Relaxed structures from a DFT study of interstitial H near the interface of monoclinic ZrO2(001) on amorphous SiO2

They can include metastable forms and reference structures, such as a clean host or a free molecule. Learned potentials proposed many of the starting structures, and made any amorphous part.

A periodic cell (HO178Si39Zr50, net moment 1 μB), relaxed in r2SCAN:
268
Lattice="11.5549 0 0 0.1303 11.6515 0 0 0 26.6745" pbc="T T T"
O 10.63 1.855 0.104
O 0.584 4.126 0.051
O 2.923 8.715 0.088
O 8.047 8.914 0.101
O 3.513 11.421 0.065
O 1.212 6.802 0.207
O 6.245 4.205 0.305
O 2.819 2.303 0.491
O 9.768 5.353 0.535
O 0.62 9.388 0.5
O 7.532 0.274 0.616
Zr 5.76 11.493 0.69
O 5.505 7.077 0.767
Zr 3.578 6.829 0.992
Zr 10.109 9.084 0.996
Zr 7.858 4.524 1.246
Zr 0.828 2.254 1.252
Zr 9.219 0.793 1.41
Zr 4.804 3.222 1.403
Zr 0.168 5.633 1.603
Zr 2.46 10.186 1.557
Zr 6.898 8.044 1.677
O 1.237 0.325 1.789
O 8.412 2.712 1.82
O 3.683 4.926 1.763
O 5.952 9.814 1.899
O 10.768 7.425 2.028
O 5.533 1.461 2.37
O 10.227 10.781 2.413
O 7.827 6.214 2.474
O 0.938 3.814 2.564
O 3.34 8.441 2.579
O 8.716 8.73 2.736
O 10.93 1.754 2.765
O 6.371 4.04 2.838
O 1.759 6.324 2.823
O 3.931 11.056 2.782
O 3.572 2.869 3.237
O 10.43 5.163 3.246
O 8.211 0.56 3.294
O 1.275 9.818 3.275
O 5.95 7.643 3.506
Zr 0.239 0.007 3.696
Zr 7.226 2.316 3.727
Zr 2.671 4.653 3.743
Zr 9.598 7.034 3.751
Zr 4.907 9.433 3.78
Zr 4.024 1.067 4.048
Zr 8.761 10.392 4.121
Zr 10.965 3.387 4.187
Zr 6.397 5.736 4.193
Zr 1.814 8.01 4.153
O 1.976 0.776 4.443
O 8.953 3.049 4.543
O 4.388 5.422 4.503
O 6.739 10.103 4.495
O 11.35 7.6 4.604
O 5.92 1.334 5.06
O 1.331 3.673 5.133
O 8.301 5.985 5.147
O 10.646 10.651 5.075
O 3.691 8.326 5.186
O 11.271 1.485 5.384
O 6.684 3.812 5.415
O 2.115 6.128 5.449
O 9.061 8.459 5.409
O 4.443 10.817 5.381
O 3.632 2.084 5.925
O 1.391 9.074 5.938
O 10.594 4.435 5.995
O 8.364 11.415 5.956
O 6.02 6.66 6.078
Zr 1.625 1.75 6.347
Zr 8.56 4.079 6.408
Zr 3.981 6.406 6.432
Zr 10.962 8.693 6.397
Zr 6.354 11.052 6.353
Zr 9.99 0.435 6.759
Zr 5.374 2.775 6.756
Zr 0.793 5.111 6.827
Zr 7.776 7.408 6.833
Zr 3.153 9.736 6.787
O 2.195 11.548 7.101
O 9.069 2.262 7.192
O 4.422 4.574 7.183
O 6.811 9.21 7.154
O 11.447 6.924 7.29
O 6.259 1.063 7.705
O 10.973 10.372 7.693
O 1.663 3.393 7.76
O 8.654 5.702 7.824
O 4.043 8.03 7.809
O 0.128 1.293 8.017
O 7.079 3.648 8.03
O 4.846 10.596 7.99
O 2.486 5.962 8.098
O 9.452 8.256 8.088
O 2.014 9.365 8.546
O 8.893 0.09 8.579
O 4.292 2.447 8.576
O 11.246 4.758 8.682
O 6.712 7.1 8.718
Zr 7.969 1.897 9.003
Zr 3.358 4.243 9.046
Zr 5.728 8.881 9.012
Zr 1.114 11.204 8.954
Zr 10.327 6.573 9.142
Zr 4.757 0.613 9.347
Zr 0.176 2.932 9.439
Zr 9.467 9.926 9.405
Zr 7.174 5.251 9.485
Zr 2.521 7.617 9.503
O 2.743 0.214 9.749
O 7.48 9.579 9.808
O 9.729 2.51 9.903
O 5.121 4.966 9.907
O 0.544 7.169 9.998
O 6.644 0.8 10.32
O 11.353 10.206 10.276
O 2.054 3.191 10.376
O 9.024 5.503 10.516
O 4.44 7.806 10.453
O 0.476 0.994 10.635
O 7.319 3.408 10.576
O 5.213 10.296 10.6
O 2.835 5.639 10.723
O 9.787 8 10.805
O 4.368 1.627 11.134
O 2.126 8.937 11.172
O 9.054 11.049 11.209
O 11.354 3.89 11.351
Zr 2.359 1.208 11.606
O 6.739 6.193 11.581
Zr 9.241 3.574 11.665
Zr 4.741 5.945 11.705
Zr 7.145 10.513 11.703
Zr 0.136 8.348 11.785
Zr 6.24 2.194 11.866
Zr 10.837 11.645 11.924
Zr 3.885 9.538 11.966
Zr 1.556 4.611 12.116
Zr 8.518 7.033 12.332
O 3.073 11.233 12.447
O 7.642 8.795 12.468
O 5.058 3.883 12.574
O 1.469 6.967 12.68
O 11.093 9.93 12.802
O 2.585 2.898 12.946
O 7.297 0.625 13.022
O 9.727 1.642 12.972
O 4.024 7.786 13.101
O 7.651 3.077 13.217
O 9.413 4.973 13.166
O 5.523 10.574 13.193
O 0.708 0.632 13.269
O 10.555 7.132 13.266
O 3.3 5.448 13.375
Si 4.06 3.096 13.601
O 4.831 1.589 13.688
Si 2.739 6.942 13.672
Si 8.307 1.695 13.766
O 0.469 4.839 13.775
Si 10.653 5.633 13.968
Si 5.077 0.046 14.31
O 8.111 6.908 14.427
O 1.607 9.873 14.362
Si 0.845 11.345 14.563
O 3.96 3.528 15.12
O 3.944 11.155 15.131
O 2.334 7.451 15.174
O 10.894 11.066 15.175
O 8.236 1.657 15.404
O 6.143 0.228 15.512
O 10.417 5.517 15.608
Si 1.671 8.856 15.634
O 9.135 9.072 15.647
Si 8.254 7.735 15.733
O 1.513 0.35 15.841
O 0.135 8.717 16.134
Si 10.491 9.819 16.119
Si 6.913 1.369 16.336
Si 2.95 11.197 16.379
O 6.882 7.932 16.521
O 6.025 2.728 16.57
Si 4.632 3.578 16.563
O 2.545 9.654 16.76
O 4.796 5.162 16.88
Si 10.427 5.789 17.163
O 9.056 6.844 17.155
O 3.463 0.308 17.642
O 3.529 2.975 17.577
O 10.239 10.356 17.606
O 0.18 6.568 17.654
O 7.236 0.747 17.802
O 4.658 7.729 17.761
Si 6.148 8.362 17.885
Si 4.252 6.165 18.027
H 8.542 6.95 17.978
O 6.393 9.932 18.041
O 10.135 4.673 18.316
O 2.668 6.061 18.256
Si 3.108 1.681 18.432
O 1.528 1.681 18.76
Si 7.091 11.17 18.838
Si 1.234 6.419 18.882
O 6.834 7.615 19.181
Si 10.133 10.687 19.17
O 5.041 5.682 19.353
O 10.827 0.384 19.49
O 8.538 10.795 19.499
O 1.299 7.795 19.692
O 4.009 1.738 19.756
Si 10.844 4.378 19.804
O 0.672 5.225 19.818
Si 0.412 1.447 19.911
O 10.838 9.49 20.015
O 5.996 11.482 19.979
O 11.166 2.837 20.071
Si 6.243 6.415 20.131
O 7.495 5.439 20.366
O 1.843 10.205 20.514
Si 0.735 9.012 20.576
Si 4.846 0.805 20.766
O 9.892 4.857 21.016
O 1.194 0.976 21.267
O 5.851 1.76 21.581
Si 8.414 5.004 21.638
O 5.597 6.867 21.55
O 3.831 11.645 21.616
Si 2.23 11.316 21.654
O 5.33 4.268 22.057
O 0.571 8.562 22.122
O 7.826 3.585 22.208
Si 6.305 3.031 22.447
Si 5.128 5.764 22.661
O 8.368 6.201 22.745
O 1.76 10.679 23.086
O 3.626 5.887 23.172
Si 0.778 9.412 23.489
O 6.088 5.915 23.95
O 6.114 2.514 23.97
O 10.903 9.911 24.02
Si 7.501 6.663 24.067
O 7.258 8.237 24.296
O 10.249 0.709 24.394
O 1.744 4.742 24.399
O 11.393 2.998 24.473
O 8.403 10.499 24.548
O 3.583 1.458 24.637
Si 3.26 5.221 24.624
O 1.372 8.467 24.651
O 10.822 5.518 24.81
Si 9.928 10.868 24.869
Si 4.851 2.463 24.966
O 4.187 3.929 24.971
Si 0.375 4.388 25.121
Si 11.231 1.619 25.264
Si 7.397 9.492 25.345
O 8.265 6.073 25.367
O 1.169 1.041 25.69
O 3.494 6.259 25.781
Si 9.814 6.256 25.838
O 6.056 10.271 25.759
Si 2.798 1.095 26.02
O 10.258 7.77 26.056
Si 1.421 8.287 26.256
O 5.286 1.866 26.421
O 10.085 10.858 26.483

A periodic cell (HO178Si39Zr50, net moment 1 μB), relaxed in r2SCAN:
268
Lattice="11.5549 0 0 0.1303 11.6515 0 0 0 26.6745" pbc="T T T"
O 0.571 4.136 0.047
O 10.614 1.864 0.103
O 2.908 8.725 0.083
O 8.032 8.916 0.091
O 3.501 11.431 0.062
O 1.201 6.809 0.201
O 6.242 4.217 0.306
O 2.805 2.314 0.489
O 9.745 5.363 0.517
O 0.605 9.394 0.5
O 7.515 0.278 0.614
Zr 5.743 11.499 0.697
O 5.489 7.089 0.754
Zr 3.564 6.838 0.987
Zr 10.095 9.089 0.995
Zr 0.813 2.258 1.252
Zr 7.853 4.524 1.254
Zr 9.204 0.795 1.41
Zr 4.797 3.231 1.409
Zr 0.153 5.639 1.6
Zr 2.446 10.191 1.557
Zr 6.883 8.046 1.675
O 1.225 0.331 1.786
O 8.4 2.711 1.823
O 3.674 4.936 1.756
O 5.942 9.818 1.896
O 10.751 7.427 2.022
O 5.519 1.463 2.367
O 10.214 10.782 2.41
O 7.811 6.217 2.473
O 0.923 3.818 2.561
O 3.326 8.442 2.573
O 8.702 8.732 2.732
O 10.916 1.756 2.764
O 6.359 4.039 2.84
O 1.742 6.326 2.818
O 3.921 11.059 2.776
O 3.562 2.875 3.234
O 10.408 5.162 3.233
O 8.196 0.559 3.292
O 1.263 9.822 3.272
O 5.932 7.643 3.498
Zr 0.224 0.011 3.697
Zr 7.214 2.315 3.731
Zr 2.654 4.657 3.743
Zr 9.582 7.035 3.75
Zr 4.894 9.435 3.779
Zr 4.01 1.07 4.048
Zr 8.747 10.392 4.122
Zr 10.95 3.39 4.187
Zr 6.382 5.738 4.196
Zr 1.799 8.012 4.152
O 1.963 0.78 4.439
O 8.94 3.048 4.543
O 4.373 5.421 4.5
O 6.725 10.101 4.493
O 11.336 7.599 4.599
O 5.906 1.335 5.059
O 1.317 3.675 5.129
O 8.288 5.986 5.146
O 10.633 10.653 5.071
O 3.678 8.328 5.181
O 11.258 1.488 5.381
O 6.672 3.813 5.416
O 2.101 6.13 5.445
O 9.047 8.459 5.406
O 4.428 10.819 5.377
O 3.618 2.085 5.922
O 1.375 9.073 5.934
O 10.579 4.439 5.989
O 8.349 11.416 5.953
O 6.005 6.662 6.075
Zr 1.611 1.75 6.347
Zr 8.547 4.079 6.413
Zr 3.966 6.406 6.432
Zr 10.948 8.69 6.399
Zr 6.339 11.051 6.353
Zr 9.976 0.435 6.76
Zr 5.361 2.776 6.759
Zr 0.778 5.112 6.829
Zr 7.763 7.407 6.835
Zr 3.138 9.736 6.786
O 2.18 11.547 7.095
O 9.059 2.264 7.193
O 4.41 4.575 7.182
O 6.797 9.209 7.151
O 11.433 6.925 7.29
O 6.244 1.061 7.703
O 10.959 10.369 7.689
O 1.648 3.393 7.756
O 8.64 5.701 7.825
O 4.029 8.028 7.807
O 0.113 1.291 8.013
O 7.065 3.645 8.032
O 4.83 10.594 7.985
O 2.472 5.96 8.096
O 9.437 8.252 8.088
O 1.999 9.363 8.542
O 8.881 0.088 8.577
O 4.277 2.446 8.573
O 11.231 4.756 8.679
O 6.699 7.098 8.717
Zr 7.958 1.896 9.007
Zr 3.344 4.243 9.049
Zr 5.713 8.878 9.011
Zr 1.098 11.202 8.952
Zr 10.309 6.571 9.15
Zr 4.742 0.611 9.345
Zr 0.16 2.93 9.439
Zr 9.453 9.921 9.405
Zr 7.165 5.249 9.494
Zr 2.505 7.615 9.505
O 2.728 0.213 9.743
O 7.464 9.58 9.803
O 9.716 2.504 9.909
O 5.109 4.962 9.909
O 0.53 7.162 9.998
O 6.629 0.799 10.317
O 11.338 10.206 10.271
O 2.04 3.188 10.37
O 9.017 5.492 10.519
O 4.427 7.805 10.451
O 0.46 0.992 10.629
O 7.308 3.403 10.579
O 5.196 10.296 10.594
O 2.824 5.638 10.722
O 9.773 7.999 10.806
O 4.354 1.626 11.131
O 2.109 8.934 11.168
O 9.037 11.045 11.207
O 11.341 3.888 11.349
Zr 2.341 1.208 11.6
O 6.729 6.184 11.589
Zr 9.232 3.581 11.673
Zr 4.732 5.944 11.705
Zr 7.128 10.51 11.699
Zr 0.115 8.337 11.787
Zr 6.226 2.189 11.864
Zr 10.821 11.642 11.92
Zr 3.868 9.536 11.961
Zr 1.537 4.615 12.12
Zr 8.5 7.036 12.378
O 3.06 11.234 12.441
O 7.617 8.794 12.462
O 5.045 3.878 12.573
O 1.462 6.963 12.676
O 11.081 9.928 12.797
O 2.568 2.895 12.94
O 7.278 0.618 13.023
O 9.709 1.635 12.973
O 4.012 7.788 13.101
O 7.632 3.069 13.221
O 9.414 4.95 13.185
O 5.503 10.567 13.186
O 0.694 0.635 13.26
O 10.552 7.115 13.258
O 3.295 5.448 13.38
Si 4.043 3.088 13.591
O 4.815 1.581 13.684
Si 2.729 6.942 13.67
Si 8.29 1.687 13.766
O 0.462 4.837 13.774
Si 10.643 5.625 14.001
Si 5.054 0.038 14.3
O 8.144 6.918 14.436
O 1.593 9.881 14.356
Si 0.821 11.348 14.555
O 3.94 3.508 15.114
O 3.923 11.145 15.123
O 2.321 7.458 15.171
O 10.869 11.075 15.16
O 8.212 1.642 15.407
O 6.113 0.212 15.512
O 10.438 5.512 15.63
Si 1.645 8.86 15.624
O 9.093 9.098 15.652
O 1.491 0.354 15.834
Si 8.3 7.687 15.798
O 0.109 8.731 16.114
Si 10.456 9.827 16.105
Si 6.891 1.349 16.332
O 6.802 7.979 16.382
Si 2.925 11.197 16.366
O 6.003 2.71 16.583
Si 4.612 3.562 16.552
O 2.527 9.653 16.754
O 4.766 5.159 16.854
O 8.967 6.903 17.149
Si 10.285 5.905 17.171
O 3.449 0.31 17.626
O 3.51 2.983 17.579
O 10.24 10.388 17.595
O 11.627 6.65 17.694
Si 6.103 8.356 17.739
O 7.205 0.703 17.795
O 4.64 7.704 17.815
Si 4.178 6.134 17.994
O 6.39 9.857 18.139
O 2.599 6.077 18.199
O 10.071 4.729 18.315
Si 3.089 1.678 18.422
H 7.79 7.127 18.686
O 1.514 1.673 18.756
Si 1.167 6.448 18.857
Si 7.087 11.154 18.861
O 6.896 7.412 19.018
Si 10.135 10.686 19.16
O 4.964 5.614 19.324
O 10.806 0.388 19.508
O 8.535 10.775 19.506
O 4.005 1.734 19.738
O 1.324 7.8 19.706
Si 10.811 4.401 19.758
O 0.646 5.237 19.796
Si 0.388 1.465 19.903
O 11.139 2.855 20.026
O 10.839 9.484 19.997
O 5.989 11.478 19.995
Si 6.183 6.242 20.122
O 7.477 5.351 20.339
O 1.831 10.226 20.513
Si 0.736 9.019 20.57
Si 4.83 0.81 20.764
O 9.885 4.856 21.013
O 1.175 1.003 21.264
O 5.58 6.848 21.486
O 3.681 0.014 21.618
O 5.836 1.775 21.57
Si 8.418 4.978 21.639
Si 2.206 11.341 21.653
O 5.349 4.288 22.045
O 0.563 8.578 22.118
O 7.828 3.572 22.227
Si 6.3 3.029 22.452
Si 5.112 5.777 22.657
O 8.327 6.216 22.694
O 1.736 10.702 23.084
O 3.609 5.893 23.153
Si 0.761 9.429 23.486
O 6.07 5.971 23.93
O 6.098 2.515 23.969
Si 7.498 6.695 24.039
O 10.881 9.921 24.012
O 7.26 8.267 24.269
O 10.237 0.72 24.392
O 1.737 4.738 24.391
O 11.375 3.008 24.471
O 8.386 10.524 24.548
O 3.566 1.474 24.638
Si 3.246 5.231 24.616
O 1.356 8.485 24.648
O 10.822 5.533 24.799
O 4.189 3.948 24.947
Si 9.914 10.881 24.868
Si 4.835 2.474 24.969
Si 0.365 4.395 25.117
Si 11.216 1.63 25.264
O 8.267 6.088 25.32
Si 7.384 9.511 25.343
O 1.155 1.052 25.688
O 3.481 6.275 25.765
Si 9.807 6.268 25.823
O 6.038 10.28 25.756
Si 2.783 1.105 26.022
O 10.248 7.781 26.047
Si 1.406 8.296 26.254
O 5.273 1.881 26.422
O 10.072 10.865 26.481

A periodic cell (HO178Si39Zr50, charge -1), relaxed in r2SCAN:
268
Lattice="11.5549 0 0 0.1303 11.6515 0 0 0 26.6745" pbc="T T T"
O 10.614 1.869 0.102
O 0.569 4.138 0.05
O 2.922 8.721 0.092
O 8.04 8.939 0.11
O 3.498 11.431 0.067
O 1.191 6.829 0.193
O 6.233 4.206 0.308
O 2.817 2.308 0.502
O 9.764 5.366 0.54
O 0.621 9.404 0.491
O 7.527 0.287 0.614
Zr 5.755 11.505 0.664
O 5.493 7.079 0.789
Zr 3.56 6.834 0.999
Zr 10.107 9.097 0.978
Zr 0.819 2.265 1.238
Zr 7.85 4.537 1.234
Zr 9.216 0.802 1.396
Zr 4.79 3.223 1.385
Zr 2.452 10.194 1.55
Zr 0.163 5.65 1.586
Zr 6.892 8.059 1.667
O 1.226 0.333 1.789
O 8.405 2.726 1.816
O 3.679 4.928 1.776
O 5.937 9.823 1.896
O 10.766 7.439 2.03
O 5.528 1.475 2.367
O 10.222 10.795 2.41
O 7.825 6.226 2.47
O 0.935 3.826 2.558
O 3.333 8.457 2.586
O 8.712 8.741 2.735
O 10.926 1.768 2.761
O 6.371 4.054 2.842
O 1.763 6.337 2.811
O 3.919 11.066 2.787
O 3.567 2.873 3.243
O 10.429 5.173 3.243
O 8.206 0.57 3.289
O 1.266 9.825 3.275
O 5.952 7.653 3.512
Zr 0.234 0.016 3.686
Zr 7.221 2.325 3.716
Zr 2.667 4.658 3.734
Zr 9.594 7.042 3.739
Zr 4.902 9.44 3.773
Zr 4.023 1.072 4.041
Zr 1.809 8.017 4.147
Zr 8.759 10.402 4.107
Zr 10.963 3.397 4.176
Zr 6.394 5.746 4.187
O 1.973 0.784 4.441
O 8.95 3.056 4.541
O 4.386 5.424 4.506
O 6.737 10.11 4.489
O 11.348 7.601 4.603
O 5.917 1.339 5.055
O 1.326 3.671 5.133
O 8.298 5.986 5.144
O 10.642 10.651 5.067
O 3.688 8.325 5.186
O 11.265 1.485 5.377
O 6.684 3.814 5.426
O 2.109 6.126 5.446
O 9.057 8.456 5.409
O 4.442 10.816 5.381
O 3.632 2.083 5.931
O 1.387 9.069 5.939
O 8.361 11.422 5.947
O 10.591 4.438 5.991
O 6.019 6.657 6.085
Zr 1.62 1.747 6.34
Zr 6.355 11.047 6.345
Zr 8.562 4.085 6.403
Zr 3.977 6.404 6.428
Zr 10.96 8.682 6.396
Zr 9.994 0.42 6.745
Zr 5.372 2.771 6.751
Zr 0.794 5.103 6.829
Zr 7.779 7.404 6.827
Zr 3.15 9.732 6.783
O 6.805 9.2 7.149
O 2.19 11.544 7.091
O 9.078 2.265 7.194
O 4.428 4.573 7.191
O 11.441 6.914 7.292
O 6.259 1.062 7.695
O 10.971 10.366 7.679
O 1.669 3.385 7.762
O 8.651 5.702 7.819
O 4.043 8.024 7.808
O 0.121 1.289 8.008
O 4.844 10.593 7.986
O 7.094 3.644 8.053
O 2.486 5.954 8.093
O 9.449 8.248 8.086
O 2.018 9.364 8.544
O 8.883 0.075 8.558
O 4.305 2.445 8.584
O 11.237 4.735 8.677
O 6.725 7.085 8.738
Zr 7.989 1.887 8.976
Zr 3.359 4.24 9.046
Zr 5.728 8.876 9.014
Zr 1.111 11.202 8.951
Zr 10.321 6.565 9.149
Zr 4.739 0.603 9.34
Zr 0.164 2.917 9.442
Zr 9.458 9.912 9.409
Zr 7.171 5.247 9.502
Zr 2.526 7.616 9.508
O 2.734 0.235 9.735
O 7.463 9.594 9.797
O 5.153 4.92 9.922
O 9.726 2.423 9.962
O 0.549 7.14 9.988
O 11.342 10.213 10.25
O 6.641 0.841 10.305
O 2.04 3.195 10.377
O 4.459 7.799 10.444
O 9.037 5.418 10.48
O 0.474 0.989 10.624
O 7.413 3.308 10.613
O 5.197 10.307 10.589
O 2.871 5.632 10.705
O 9.781 7.974 10.795
O 4.354 1.622 11.133
O 2.128 8.919 11.162
O 9.036 11.039 11.2
O 11.343 3.89 11.341
Zr 2.332 1.215 11.628
O 6.764 6.162 11.598
Zr 9.287 3.626 11.705
Zr 4.757 5.946 11.718
Zr 7.115 10.536 11.703
Zr 0.127 8.31 11.785
Zr 6.185 2.194 11.868
Zr 10.826 11.636 11.917
Zr 3.886 9.539 11.975
Zr 1.578 4.621 12.124
O 7.583 8.819 12.45
O 3.048 11.228 12.412
O 5.039 3.858 12.545
Zr 8.487 7.08 12.476
O 1.495 6.932 12.645
O 11.079 9.903 12.749
O 7.269 0.664 12.946
O 9.689 1.654 12.914
O 2.587 2.909 12.965
O 4.044 7.761 13.065
O 0.708 0.639 13.227
O 7.661 3.07 13.152
O 9.44 4.954 13.197
O 10.579 7.098 13.246
O 5.46 10.591 13.189
O 3.318 5.443 13.356
Si 4.066 3.097 13.634
O 4.803 1.577 13.688
O 0.481 4.825 13.733
Si 2.753 6.938 13.661
Si 8.288 1.692 13.771
Si 10.677 5.624 14.031
O 1.633 9.9 14.308
Si 5.048 0.033 14.362
O 8.173 7 14.45
Si 0.844 11.357 14.543
O 4.09 3.617 15.111
O 2.339 7.473 15.13
O 10.874 11.066 15.062
O 3.928 11.216 15.236
O 6.215 0.168 15.427
O 8.234 1.628 15.378
O 10.508 5.445 15.628
Si 1.627 8.864 15.581
O 9.045 9.185 15.639
O 1.479 0.376 15.814
Si 8.296 7.747 15.874
O 11.619 8.671 15.922
Si 10.46 9.829 16.05
Si 6.965 1.216 16.412
O 6.822 7.916 16.47
Si 2.874 11.215 16.453
O 6.026 2.577 16.599
Si 4.691 3.497 16.603
O 2.438 9.661 16.745
O 4.882 5.043 17.032
O 9.117 6.967 17.062
Si 10.342 5.923 17.166
O 3.463 2.887 17.443
O 10.494 10.38 17.536
O 0.156 6.633 17.661
O 4.588 7.646 17.656
O 3.242 0.295 17.785
O 7.346 0.516 17.766
Si 6.06 8.358 17.824
O 6.178 9.939 17.927
Si 4.214 6.116 18.054
O 2.617 5.964 18.187
O 10.089 4.745 18.291
Si 2.928 1.756 18.444
O 1.335 1.837 18.666
Si 1.216 6.397 18.857
Si 6.947 10.965 19.03
Si 10.166 10.661 19.09
O 6.668 7.679 19.187
O 8.61 10.714 19.348
O 5.594 0.38 19.479
O 10.792 0.384 19.487
O 4.891 5.758 19.478
O 1.387 7.749 19.711
Si 10.764 4.424 19.765
O 0.624 5.221 19.806
Si 0.302 1.508 19.875
O 3.656 1.994 19.857
O 10.902 9.465 19.939
O 11.023 2.873 20.098
Si 6.151 6.508 20.152
H 6.679 10.142 20.266
O 7.382 5.498 20.397
Si 0.773 8.996 20.523
O 1.864 10.204 20.477
Si 4.694 1 20.618
O 9.823 4.928 20.989
O 1.149 1.008 21.192
O 3.666 0.065 21.524
O 5.725 1.831 21.55
Si 8.348 5.042 21.604
O 5.57 6.942 21.621
Si 2.208 11.363 21.572
O 5.274 4.319 22.105
O 0.592 8.581 22.094
O 7.772 3.611 22.179
Si 6.251 3.064 22.41
Si 5.099 5.82 22.685
O 8.334 6.194 22.776
O 1.74 10.738 23.034
O 3.596 5.932 23.215
Si 0.795 9.452 23.436
O 6.098 2.526 23.948
O 6.042 5.943 24.002
O 10.916 9.919 24.018
Si 7.469 6.66 24.076
O 7.254 8.239 24.318
O 10.242 0.719 24.394
O 1.733 4.738 24.413
O 11.365 3.015 24.475
O 3.567 1.464 24.636
Si 3.249 5.22 24.634
O 1.39 8.523 24.633
O 8.405 10.508 24.553
O 10.808 5.535 24.816
Si 4.845 2.466 24.942
Si 9.935 10.87 24.852
O 4.168 3.926 25.002
Si 0.356 4.4 25.115
Si 11.215 1.634 25.256
Si 7.397 9.501 25.336
O 8.235 6.08 25.397
O 1.157 1.075 25.71
O 3.47 6.237 25.819
Si 9.791 6.266 25.835
O 6.055 10.281 25.759
Si 2.791 1.108 26.016
O 10.236 7.78 26.06
Si 1.423 8.312 26.229
O 5.278 1.864 26.407
O 10.084 10.869 26.477
